Calculated properties

Compound, System, Functional, Remark, Result
H-covered (0001̄) surface of InN, "reaction Mg(C5H5)2(g) + H* → MgC5H5* + C5H6(g) (exchange with a surface group; the molecule's C atom bonds to the surface group's H atom, and the rest of the molecule stays on the surface) at a surface N atom, H on three top atoms in four, 1.30 nm² cell", transition-state theory on r²SCAN+rVV10, not checked against measurements; a lower path may exist; the saddle may be that of another motion, log10 k_ads→TS (k in s⁻¹) at 400 °C 2.5; log10 k_ads→TS (k in s⁻¹) at 550 °C 4.4; log10 k_ads→TS (k in s⁻¹) at 700 °C 5.7
hydroxylated rutile SnO₂(110) with 4.7 terminal OH and 4.7 bridging OH per nm², "reaction O-InMe(dmp)* + H2O → O-In(OH)(dmp)* + CH4 (co-reactant's ligand exchange; following O-H* + InMe2(dmp) → O-InMe(dmp)* + CH4; the grafted In is bonded to two OH of the surface; dmp = 3-dimethylaminopropyl), 1.29 nm² cell", transition-state theory on HSE06-D3(BJ)//r²SCAN+rVV10, r2SCAN+rVV10 missed its lab check on barriers; a higher saddle may lie on the way; a lower path may exist; sensitive to the slab's thickness, log10 k_ads→TS (k in s⁻¹) at 300 °C -0.8; log10 k_ads→TS (k in s⁻¹) at 400 °C 1.2
amorphous SiO2 with 1.4 free OH per nm², "etch step (*O)3Si(OH) + H2O(g) + H2O(g) → (*O)2Si(OH)2 + *OH + H2O(g) (H2O breaking the Si-O back bond, with a second H2O as the proton's relay), at the Si that starts bonded to O at 1.62, O at 1.63, O at 1.65 and O at 1.66 Å, whose 1.66 Å bond breaks, 1.45 nm² cell", transition-state theory on HSE06-D3(BJ)//r²SCAN+rVV10, "r2SCAN+rVV10 missed its lab check on barriers; one patch of a glass that a learned potential made; one site of one small amorphous model; the barrier may be largely the molecule's release from another site; the surface is metastable, as it has a lower form", log10 of the elementary-step rate constant in s⁻¹ from the adsorbed state at T = 25 °C 4.7; log10 of the elementary-step rate constant in s⁻¹ from the adsorbed state at T = 250 °C 7.8; log10 of the elementary-step rate constant in s⁻¹ from the adsorbed state at T = 600 °C 9.4
"hydroxylated monoclinic ZrO₂(1̄11), with 4.5 bridging OH per nm²", "reaction O-H* + (O)2Zr(NEtMe)2* → (O)3Zr(NEtMe)* + HNEtMe (later ligand exchange; following O-H* + Zr(NEtMe)4 → O-Zr(NEtMe)3* + HNEtMe and then O-H* + O-Zr(NEtMe)3* → (O)2Zr(NEtMe)2* + HNEtMe; the grafted Zr is bonded to four O of the surface), 1.33 nm² cell", transition-state theory on rev-vdW-DF2//r²SCAN+rVV10, r2SCAN+rVV10 missed its lab check on barriers; may be largely strain; the products lie above the transition state, lg(k/s⁻¹) from an intermediate at 100 °C 5.2; lg(k/s⁻¹) from an intermediate at 200 °C 6.7; lg(k/s⁻¹) from an intermediate at 300 °C 7.7; lg(k/s⁻¹) from an intermediate at 400 °C 8.4
clean InAs(110), "reaction Sb (adatom) + As (top layer) → Sb (top layer) + As (adatom) (an adatom's exchange into the top layer), 1.57 nm² cell", transition-state theory on rev-vdW-DF2//r²SCAN+rVV10, not checked against measurements, lg(k/s⁻¹) at 400 °C 7.4; lg(k/s⁻¹) at 550 °C 8.3; lg(k/s⁻¹) at 700 °C 9.0
"hydroxylated TiO₂ (anatase) (001), 4.7 terminal OH/nm^2", "reaction O-Ti(OEt)3* + H2O → O-Ti(OH)(OEt)2* + EtOH (co-reactant's ligand exchange; following O-H* + Ti(OEt)4 → O-Ti(OEt)3* + EtOH; the grafted Ti is bonded to one O and one OH of the surface), 1.28 nm² cell", transition-state theory on ωB97M-V//r²SCAN+rVV10, r2SCAN+rVV10 missed its lab check on barriers, log10 k_ads→TS (k in s⁻¹) at 300 °C 7.2; log10 k_ads→TS (k in s⁻¹) at 400 °C 8.1
bare (1̄11) surface of monoclinic HfO₂, "reaction InMe2* → InMe* + Me* (further dissociation; following InMe3 → InMe2* + Me*; the grafted In is bonded to two O of the surface), 1.31 nm² cell", transition-state theory on rev-vdW-DF2//r²SCAN+rVV10, not checked against measurements, log₁₀[k(100 °C)/s⁻¹] for the barrier-crossing step -3.3; log₁₀[k(200 °C)/s⁻¹] for the barrier-crossing step -0.2; log₁₀[k(300 °C)/s⁻¹] for the barrier-crossing step 1.9; log₁₀[k(400 °C)/s⁻¹] for the barrier-crossing step 3.4
(0001) surface of β-Si₃N₄ covered with NH₂ (6.0 nm⁻²) and NH (6.0 nm⁻²), "reaction N-H* + AlMeCl2 → N-AlCl2* + CH4 (first ligand exchange), 1.50 nm² cell", transition-state theory on HSE06-D3(BJ)//r²SCAN+rVV10 with a ωB97M-V cluster correction, r2SCAN+rVV10 missed its lab check on barriers, "log10 surface reaction rate constant (s⁻¹, from the adsorbed state, 100 °C) -9.3; log10 surface reaction rate constant (s⁻¹, from the adsorbed state, 200 °C) -4.5; log10 surface reaction rate constant (s⁻¹, from the adsorbed state, 300 °C) -1.3; log10 surface reaction rate constant (s⁻¹, from the adsorbed state, 400 °C) 0.9"
"hydroxylated bixbyite Y2O3(111), with 3.1 bridging OH per nm²", "reaction O-H* + ZnEt2 → O-ZnEt* + C2H6 (first ligand exchange), 1.94 nm² cell", transition-state theory on r²SCAN+rVV10, this method missed its lab check on barriers, log10 k_ads→TS (k in s⁻¹) at 100 °C -0.1; log10 k_ads→TS (k in s⁻¹) at 200 °C 2.6; log10 k_ads→TS (k in s⁻¹) at 300 °C 4.3; log10 k_ads→TS (k in s⁻¹) at 400 °C 5.6
AlN(101̄0) surface with every top-layer Al capped by one NH₂ and every top-layer N capped by one H, "reaction N-AlMe(OiPr)* + NH2 → N-Al(NH2)(OiPr)* + Me (ligand's substitution by a radical; following N-H* + AlMe2(OiPr) → N-AlMe(OiPr)* + CH4; the grafted Al is bonded to one N and one NH2 of the surface), 0.93 nm² cell", transition-state theory on rev-vdW-DF2//r²SCAN+rVV10, not checked against measurements, log10 k_ads→TS (k in s⁻¹) at 300 °C 2.4; log10 k_ads→TS (k in s⁻¹) at 400 °C 3.9
RuAl(110) with 4.0 Cl per nm² on the terrace, "etch step *RuCl + *Cl → RuCl2(g) (the Ru is an adatom, and takes Cl from the terrace), 1.00 nm² cell", transition-state theory on RPBE//r²SCAN+rVV10, not checked against measurements; its electronic state is in doubt; r2SCAN+rVV10's magnetism here may be an artefact; the products lie above the transition state, log10[k(25 °C)/s⁻¹] for crossing the barrier 2.3; log10[k(250 °C)/s⁻¹] for crossing the barrier 7.1; log10[k(600 °C)/s⁻¹] for crossing the barrier 9.7
"a-Si₂N₂O (1.7 NH₂ nm⁻², 3.4 OH nm⁻², 3.4 NH nm⁻²)", "etch step (*NH)2(*O)Si(OH) + HF(g) + NH3(g) → (*NH)2SiF(OH) + *OH + NH3(g) (HF breaking the Si-O back bond, with NH3 as the proton's relay), at the Si that starts bonded to O at 1.62, O at 1.66, N at 1.70 and N at 1.73 Å, whose 1.66 Å bond breaks, 1.18 nm² cell", transition-state theory on HSE06-D3(BJ)//r²SCAN+rVV10, "r2SCAN+rVV10 missed its lab check on barriers; a higher saddle may lie on the way; a proton is already shared or passed in the adsorbed state; its edge-sharing tetrahedra may be unusually reactive; one patch of a glass that a learned potential made; one site of one small amorphous model; the surface is metastable, as it has a lower form", log10 of the elementary-step rate constant in s⁻¹ from the adsorbed state at T = 25 °C -14.1; log10 of the elementary-step rate constant in s⁻¹ from the adsorbed state at T = 250 °C -2.6; log10 of the elementary-step rate constant in s⁻¹ from the adsorbed state at T = 600 °C 3.5
otherwise clean Ge(001)-2×1, "reaction CH(CH3)2* → H* + C3H6(g) (β-hydride elimination; the group's β H atom goes to a surface Ge atom that is two bonds from its site) at the two atoms of one dimer (Ge-CH(CH3)2 and Ge-H), 2.56 nm² cell", transition-state theory on rev-vdW-DF2//r²SCAN+rVV10, not checked against measurements; the products lie above the transition state, lg(k/s⁻¹) at 300 °C 0.1; lg(k/s⁻¹) at 400 °C 2.0; lg(k/s⁻¹) at 500 °C 3.5
bare Rh(111), "reaction ZnEt* → Zn* + Et* (further dissociation; following ZnEt2 → ZnEt* + Et*; the grafted Zn is bonded to three Rh of the surface), 0.99 nm² cell", transition-state theory on r²SCAN+rVV10, not checked against measurements; r2SCAN+rVV10's magnetism here may be an artefact, lg(k/s⁻¹) at 100 °C 7.2; lg(k/s⁻¹) at 200 °C 8.1; lg(k/s⁻¹) at 300 °C 8.6; lg(k/s⁻¹) at 400 °C 9.1
hydroxylated hexagonal La₂O₃(0001) surface with 10.0 OH/nm², "reaction OH* + H2O2 → OOH* + H2O (surface group's replacement), 1.20 nm² cell", transition-state theory on HSE06-D3(BJ)//r²SCAN+rVV10, not checked against measurements; a higher saddle may lie on the way; the barrier may be largely the molecule's release from another site; the product isn't quite the equation's; the products lie above the transition state, log10 k_ads→TS (k in s⁻¹) at 100 °C 6.8; log10 k_ads→TS (k in s⁻¹) at 200 °C 8.1; log10 k_ads→TS (k in s⁻¹) at 300 °C 9.0; log10 k_ads→TS (k in s⁻¹) at 400 °C 9.6
"chlorinated α-Al2O3(0001), with 5.1 terminal Cl and 5.1 bridging OH per nm²", "reaction O-H* + HfCl4 → O-HfCl3* + HCl (first ligand exchange), 1.37 nm² cell", transition-state theory on rev-vdW-DF2//r²SCAN+rVV10, r2SCAN+rVV10 missed its lab check on barriers, "log10 surface reaction rate constant (s⁻¹, from the adsorbed state, 300 °C) -3.5; log10 surface reaction rate constant (s⁻¹, from the adsorbed state, 400 °C) -1.1"
otherwise bare Ge(001)-(2×1), "reaction CH3* + H* → CH4(g) (recombinative desorption) at the two atoms of one dimer (Ge-CH3 and Sn-H), 2.56 nm² cell", transition-state theory on rev-vdW-DF2//r²SCAN+rVV10, r2SCAN+rVV10 missed its lab check on barriers; the surface rearranged as it relaxed, lg(k/s⁻¹) at 300 °C 0.1; lg(k/s⁻¹) at 400 °C 2.1; lg(k/s⁻¹) at 500 °C 3.6
"mono-F-terminated Si(110), one F per top-layer Si", "etch step (*Si)SiF3 + Cl(g) → *Si• + SiClF3(g) (Cl• breaking the last Si-Si back bond; once the site has reacted with 2 F2), 1.25 nm² cell", transition-state theory on HSE06-D3(BJ)//r²SCAN+rVV10 with a CCSD(T) cluster correction, this method missed its lab check on barriers; a barrierless path may exist; semilocal DFT tends to lower or remove radicals' barriers, "log10 k_ads→TS (s⁻¹) at 25 °C, adsorbed state as reactant 3.1"
3C-SiC(001)-2×1 with H on all other surface sites, "reaction H(g) + CH3* → CH4(g) (abstraction by a radical) at a surface Si atom, a neighbouring Si bears H, 1.52 nm² cell", transition-state theory on HSE06-D3(BJ)//r²SCAN+rVV10, r2SCAN+rVV10 missed its lab check on barriers; a higher saddle may lie on the way; the surface has already gained unpaired spins, log10 k_ads→TS (k in s⁻¹) at 1100 °C 9.0; log10 k_ads→TS (k in s⁻¹) at 1350 °C 9.8
clean cobalt (0001) surface, "reaction AlMe2* → AlMe* + Me* (further dissociation; following AlMe3 → AlMe2* + Me*; the grafted Al is bonded to three Co of the surface), 0.84 nm² cell", transition-state theory on r²SCAN+rVV10, not checked against measurements, log10 of the rate coefficient in s⁻¹ for crossing the barrier from the path's starting point at 100 °C 10.6; log10 of the rate coefficient in s⁻¹ for crossing the barrier from the path's starting point at 200 °C 10.9; log10 of the rate coefficient in s⁻¹ for crossing the barrier from the path's starting point at 300 °C 11.0; log10 of the rate coefficient in s⁻¹ for crossing the barrier from the path's starting point at 400 °C 11.1
amorphous Ta₂O₅ with an areal OH density of 4.7 groups/nm², "reaction O-H* + O-AlMe(OiPr)* → (O)2Al(OiPr)* + CH4 (later ligand exchange; following O-H* + AlMe2(OiPr) → O-AlMe(OiPr)* + CH4; the grafted Al is bonded to one O and one OH of the surface), 1.27 nm² cell", transition-state theory on ωB97M-V//r²SCAN+rVV10, r2SCAN+rVV10 missed its lab check on barriers; may be largely strain; one patch of a glass that a learned potential made, lg(k/s⁻¹) at 100 °C -0.7; lg(k/s⁻¹) at 200 °C 2.1; lg(k/s⁻¹) at 300 °C 3.8; lg(k/s⁻¹) at 400 °C 5.1
"hydroxylated wurtzite ZnO(101̄0) with 3.0 singly coordinated (terminal) OH, 3.0 bridging OH and 3.0 H₂O per nm²", "reaction O-H* + Si2Cl6 → O-Si(SiCl3)Cl2* + HCl (first ligand exchange; SiCl3 = trichlorosilyl), 1.34 nm² cell", transition-state theory on ωB97M-V//r²SCAN+rVV10, r2SCAN+rVV10 missed its lab check on barriers; a barrierless path may exist; a lower path may exist; a more strongly bound state lies off this path, log10 k_ads→TS (k in s⁻¹) at 100 °C 8.1; log10 k_ads→TS (k in s⁻¹) at 200 °C 9.1; log10 k_ads→TS (k in s⁻¹) at 300 °C 9.7; log10 k_ads→TS (k in s⁻¹) at 400 °C 10.2
"(110)-oriented GaP surface, otherwise free of adsorbates", "reaction AsH2* + H* → AsH* + H2(g) (elimination from an adsorbed fragment; the group's H leaves with the other site's H) at two bonded surface atoms (Ga-AsH2 and P-H), 1.25 nm² cell", transition-state theory on rev-vdW-DF2//r²SCAN+rVV10, not checked against measurements; a lower path may exist, log₁₀[k(400 °C)/s⁻¹] for the barrier-crossing step 0.6; log₁₀[k(550 °C)/s⁻¹] for the barrier-crossing step 2.8; log₁₀[k(700 °C)/s⁻¹] for the barrier-crossing step 4.3
clean niobium (110) surface, "reaction CoCp(CO)2 → Co(C5H5)(CO)* + CO* (dissociative adsorption), 1.23 nm² cell", transition-state theory on RPBE//r²SCAN+rVV10, r2SCAN+rVV10 missed its lab check on barriers; a higher saddle may lie on the way, log10 k_ads→TS (k in s⁻¹) at 100 °C 7.2; log10 k_ads→TS (k in s⁻¹) at 200 °C 8.4; log10 k_ads→TS (k in s⁻¹) at 300 °C 9.2; log10 k_ads→TS (k in s⁻¹) at 400 °C 9.8